Simulation summary

KNaCd2Sb2(11-20) surface (space group #164), film thickness 9.6 Å by r²SCAN => valence band maximum below the vacuum level 3.90 eV